Computed values

| crystal | system | functional | remark | result |
|---|---|---|---|---|
| Si dangling bond (backed by three C) with added OH near the interface of SiO2 on the polar faces of 4H-SiC | in the 4H-SiC, 0.8 Å away from interface 1 with SiO2, Si face (0001) | r²SCAN | one site in one model; the site was built around H, so may be tight; a lower structure may be missing; not checked against measurements | passivation reaction energy (negative if exothermic) exchanging atoms with O2 molecules and H2 molecules (Fermi level at mid-gap of 4H-SiC) -4.36 eV; passivation reaction energy (negative if exothermic) from H2O, releasing 1/2 H2 (Fermi level at mid-gap of 4H-SiC) -1.87 eV |
| Si dangling bond (backed by three O) with added OH near the interface of SiO2 on Si(110) | in the amorphous SiO2, 4.3 Å away from interface 2 | HSE06 | one site in one model; the site was built around H, so may be tight; a lower structure may be missing; not checked against measurements | passivation reaction energy (negative if exothermic) exchanging atoms with O2 molecules and H2 molecules (Fermi level at mid-gap of Si) -5.27 eV; passivation reaction energy (negative if exothermic) from H2O, releasing 1/2 H2 (Fermi level at mid-gap of Si) -2.65 eV |
| Si dangling bond (backed by two O and one Ge) with added OH near the interface of SiO2 on Ge(001) | in the amorphous SiO2, 1.1 Å away from interface 2 | HISS | one site in one model; the site was built around H, so may be tight; a lower structure may be missing; not checked against measurements | passivation reaction energy (negative if exothermic) exchanging atoms with O2 molecules and H2 molecules (Fermi level at mid-gap of Ge) -4.54 eV; passivation reaction energy (negative if exothermic) from H2O, releasing 1/2 H2 (Fermi level at mid-gap of Ge) -1.78 eV |
| a Si dangling bond (backed by three Si) with added OH near the interface of Al2O3 on Si(001) | 0.9 Å into the Si from interface 1, the upper (001) face of Si against Al2O3 | r²SCAN | one site in one model; the site was built around H, so may be tight; a lower structure may be missing; the passivant also bonds to other atoms; not checked against measurements | passivation reaction energy (negative if exothermic) exchanging atoms with O2 molecules and H2 molecules (Fermi level at mid-gap of Si) -4.16 eV; passivation reaction energy (negative if exothermic) from H2O, releasing 1/2 H2 (Fermi level at mid-gap of Si) -1.67 eV |
| an As dangling bond (backed by one As, one Ga and one In) with added OH near the interface of Al2O3 on As-terminated In0.5Ga0.5As(001) | 0.9 Å into the In0.5Ga0.5As from interface 1, the upper As-terminated (001) face of In0.5Ga0.5As against Al2O3 | HISS | one site in one model; the site was built around H, so may be tight; a lower structure may be missing; the passivant doesn't stay bonded at the defect; the defect moves or rebonds away from this site; not checked against measurements | passivation reaction energy (negative if exothermic) exchanging atoms with O2 molecules and H2 molecules (Fermi level at mid-gap of In0.5Ga0.5As) -3.68 eV; passivation reaction energy (negative if exothermic) from H2O, releasing 1/2 H2 (Fermi level at mid-gap of In0.5Ga0.5As) -0.93 eV |